surface reaction NH₃(ads) + O(ads) → NH₂(ads) + OH(ads) on W(110); rev-vdW-DF2 (remark: this method missed its lab check; a lower minimum lies just before the saddle); activation barrier from the separately adsorbed reactants 0.99 eV
surface reaction CH₂C(ads) + O(ads) → CHC(ads) + OH(ads) on Mo(111); RPBE//rev-vdW-DF2; activation barrier from the separately adsorbed reactants 0.92 eV
reaction Ru(CH2CHCHCH2)(PhEt)* + O* → Ru(CH2CHCHCH)(PhEt)* + OH* on Ru(10-15), PhEt: ethylbenzene; optB88-vdW//rev-vdW-DF2 (remark: the same calculation in rev-vdW-DF2 missed its lab check; a lower path, on which other bonds change too, may exist; a much lower path may exist; further bonds break past the saddle); activation barrier from the separately adsorbed reactants 2.27 eV
the reaction CHCCCH2CHC* + O* → CHCCCHCHC* + OH* on Rh(211); optB88-vdW//rev-vdW-DF2 (remark: the same calculation in rev-vdW-DF2 missed its lab check); activation barrier from the separately adsorbed reactants 1.19 eV
the reaction AlH(CH3)2* + TiCl4* → AlH(CH3)2Cl* + TiCl3* on Al-terminated γ-TiAl(110); rev-vdW-DF2 (remark: this method missed its lab check); activation barrier from the separately adsorbed reactants 0.94 eV
the reaction Ir(acac)3* + H* → Ir(acac)2* + Hacac* on Ir(111), Hacac: acetylacetone (enol), acac: acetylacetonate; optB88-vdW//rev-vdW-DF2 (remark: the same calculation in rev-vdW-DF2 missed its lab check; the barrier may be far too high, as the path may not begin at the reactant's lowest pose; only an estimate, as no saddle converged); activation barrier from the separately adsorbed reactants 1.56 eV
the reaction Sc(Me-amd)Cp2* + H* → Sc(Me-amd)(Cp)* + CpH* on Al/Sc-terminated Al3Sc(111), Me-amd: N,N'-dimethylacetamidinate; rev-vdW-DF2 (remark: this method missed its lab check; the path may rise further; only an estimate, as no saddle converged); activation barrier from the separately adsorbed reactants 1.45 eV
surface reaction TiBr₄(ads) + H(ads) → TiBr₃(ads) + HBr(ads) on N/Ti-terminated TiN(100); r2SCAN+rVV10//rev-vdW-DF2 (remark: the same calculation in rev-vdW-DF2 missed its lab check; freeing the products takes more than this barrier; only an estimate, as no saddle converged; a reactant or product has no intact minimum); activation barrier from the separately adsorbed reactants 2.09 eV
reaction Co(Me-amd)* + O* → Co(CH3NC(CH3)NCH2)* + OH* on Co(0001), Me-amd: N,N'-dimethylacetamidinate; optB88-vdW//rev-vdW-DF2 (remark: the same calculation in rev-vdW-DF2 missed its lab check); activation barrier from the separately adsorbed reactants 1.38 eV
surface reaction MoCl₅(ads) + SiI₃(ads) → MoCl₄(ads) + SiClI₃(ads) on Si-terminated tetragonal MoSi₂(112); RPBE//rev-vdW-DF2 (remark: close to its periodic image, so may depend on the cell's size; a much lower path may exist; only an estimate, as no saddle converged; further bonds break past the saddle); activation barrier from the separately adsorbed reactants 1.80 eV
elementary step SiCl(ads) + H(ads) → HCl(ads) + Si(ads) on Cu(111); rev-vdW-DF2 (remark: this method missed its lab check; only an estimate, as no saddle converged); activation barrier from the separately adsorbed reactants 1.46 eV
surface reaction HCOOH(ads) + Cl(ads) → HCOO(ads) + HCl(ads) on Ni(111); r2SCAN+rVV10//rev-vdW-DF2 (remark: the same calculation in rev-vdW-DF2 missed its lab check; only an estimate, as no saddle converged); activation barrier from the separately adsorbed reactants 0.98 eV